- LaPb2 (P6/mmm): GGA-PBEsol (remark: doubtful) average Fermi velocity 4.839 10⁵ m/s